Calculated properties

Formula	Functional	Distance to the nearest Au atom (at its lowest site) [Å]	Height above the clean surface's outermost atom (at its lowest site) [Å]	Bader charge (at its lowest site) [e]	Magnitude of its Hirshfeld spin moment (at its lowest site) [μB]	Energy in the hcp hollow less that in the fcc hollow [eV]
single Co atom adsorbed on the Au(111) surface at a biaxial tensile strain of 1.5%	r2SCAN+rVV10	2.49	1.68	0.50	2.17	0.031